Computed values

Ti3Ni4Zn2 [P-3m1] was studied in DFT (r2SCAN), where its shortest Ti–Ni bond length equals 2.46 Å and its shortest Ni–Zn bond length equals 2.47 Å.
Within DFT (r2SCAN), BaPdZn3 [Cmcm] is found to have a shortest Pd–Zn bond length of 2.56 Å, a smallest zinc–zinc separation d_min of 2.66 Å and a shortest Ba–Zn bond length of 3.22 Å.
Within DFT (r2SCAN), tetragonal Ho₂Ni₂In [P4/mbm] is found to have a smallest nickel–nickel separation d_min of 2.46 Å, a shortest Ho–Ni bond length of 2.79 Å and a shortest Ni–In bond length of 2.92 Å.
Within DFT (r2SCAN), tetragonal Ta₂Ir₂AlSb [I4̄2d] is found to have a shortest Ta–Ir bond length of 2.58 Å, a shortest Ir–Al bond length of 2.62 Å and a shortest Ir–Sb bond length of 2.67 Å.
V2Mo2Al [C2/m] was studied in DFT (r2SCAN), where its shortest V–Mo bond length equals 2.62 Å and its smallest aluminum–aluminum separation d_min equals 2.64 Å.
orthorhombic MgMn₄P₂ [Cmmm] was studied in DFT (r2SCAN), where its smallest phosphorus–phosphorus separation d_min equals 2.24 Å, its shortest Mn–P bond length equals 2.36 Å and its shortest Mg–P bond length equals 3.06 Å.
Within r²SCAN+rVV10, monoclinic Ra₂P₇I [P2₁/m] is found to have a smallest phosphorus–phosphorus separation d_min of 2.15 Å, a shortest Ra–P bond length of 3.42 Å and a shortest Ra–I bond length of 3.57 Å.
Within DFT (r2SCAN), monoclinic Y₂NiGe₂ [C2/m] is found to have a shortest Ni–Ge bond length of 2.39 Å and a shortest Y–Ge bond length of 2.93 Å.
orthorhombic FePtCu₂ [Pmm2] was studied in DFT (r2SCAN), where its shortest Fe–Cu bond length equals 2.53 Å, its smallest copper–copper separation d_min equals 2.55 Å and its shortest Fe–Pt bond length equals 2.61 Å.
Within r²SCAN+rVV10, rhombohedral Ba₈As₃PCl₄ [R3̄m] is found to have a shortest Ba–P bond length of 3.19 Å, a shortest Ba–As bond length of 3.22 Å and a shortest Ba–Cl bond length of 3.37 Å.
CaY2Zn2 [Cmcm] was studied in DFT (r2SCAN), where its shortest Y–Zn bond length equals 2.99 Å and its shortest Ca–Zn bond length equals 3.18 Å.
Within r²SCAN+U, monoclinic MnV₂(PO₄)₃ [C2/c] is found to have a shortest P–O bond length of 1.52 Å, a shortest V–O bond length of 1.89 Å and a shortest Mn–O bond length of 2.22 Å.
orthorhombic RbYF₄ [Cmcm] was studied in DFT (r2SCAN), where its shortest Y–F bond length equals 2.13 Å and its shortest Rb–F bond length equals 2.88 Å.
Within r²SCAN+rVV10, K2CaSnSe4 [I-42m] is found to have a shortest Sn–Se bond length of 2.55 Å, a shortest Ca–Se bond length of 2.89 Å and a shortest K–Se bond length of 3.32 Å.
Within DFT (r2SCAN), LuNiSn4 [Cmmm] is found to have a shortest Ni–Sn bond length of 2.64 Å, a smallest tin–tin separation d_min of 2.97 Å and a shortest Lu–Sn bond length of 3.16 Å.
Within r²SCAN+rVV10, Cs2HgGeCl6 [Fm-3m] is found to have a shortest Ge–Cl bond length of 2.60 Å, a shortest Hg–Cl bond length of 2.66 Å and a shortest Cs–Cl bond length of 3.72 Å.